Computed values

When orthorhombic Br1 Ga1 Te1 (space group Pnnm) (scheme: MBD-FI, parts: layers) is calculated with HSE06 without dispersion (on r2SCAN+rVV10's structures), the exfoliation energy E_exf at the HSE06 level with no vdW term is -1.7 meV Å⁻².